r²SCAN+rVV10 gives SnMgCu₂Te₄ (I4̄2m, no. 121) an enthalpy of formation of -0.36 eV/atom.
r2SCAN predicts that RuCoLa₂ (P2₁/m, no. 11) has a V_zz(Co) of -5.70 ×10²¹ V/m², an electric field gradient asymmetry η at the cobalt nucleus of 0.12, an absolute value of the nuclear quadrupole coupling constant of cobalt of 57.9 MHz, a Co NQR frequency ν_NQR (highest line) of 12.4 MHz, a V_zz(Ru) of 7.12 ×10²¹ V/m² and an electric field gradient asymmetry η at the ruthenium nucleus of 0.91.
r²SCAN+rVV10 gives HfLi₂Rb₂Te₄ (C222, no. 21) a first-neighbor distance r(Hf–Te) of 2.71 Å, a first-neighbor distance r(Li–Te) of 2.79 Å and a first-neighbor distance r(Rb–Te) of 3.85 Å.
r²SCAN+rVV10 gives Pb₂AgLiBr₆ (R3, no. 146) a volume per atom of 30.0 Å^3/atom.
r²SCAN+rVV10 gives ordered ScBr₀.₅Cl₁.₅ (C2/m, no. 12) an enthalpy of formation of -2.13 eV/atom.
r2SCAN gives Sc3Cu (Pnma) a mean Bader effective charge Q_B of Sc of 1.13 e and a mean Bader effective charge Q_B of Cu of -2.83 e.
r2SCAN gives InIrCa₄ (C2/c, no. 15) a real part of the relative permittivity at 633 nm of -7.6 and an absorptive part ε_2 of the complex permittivity for 633 nm light of 12.
r²SCAN shifted to the HSE06 gap predicts that rubidium carnallite (RbMgCl₃·6H₂O) has a n (E ∥ a, λ = 589 nm) of 1.50, a refractive index n in the crystallographic c direction at λ = 589 nm of 1.51 and a real part of the refractive index for E ∥ b at 589 nm of 1.52.
r2SCAN gives Y2Co4AlGe3 (P-4m2) a DOS at the Fermi level of 0.71 per eV per atom.
r2SCAN gives Ga₃NiSr₂ (Pmm2, no. 25) a DOS at the Fermi level of 0.71 per eV per atom.
HSE06 predicts that Pt₂TaSe₃ (P2₁/m, no. 11) has a calculated bandgap of 0.00 eV.
r²SCAN+U+rVV10 gives Fe₂SrCsBr₈ (P1̄, no. 2) an electron DOS mass m_de of 8.6 m₀, an electron effective density of states (Nc) at 300 K of 6.3e+20 cm⁻³, an energy separation to the next conduction band of the same spin of 0.03 eV, an effective hole mass of 43 m₀, a m_dh* of 11 m₀ and an effective density of states for holes at T = 300 K of 9e+20 cm⁻³.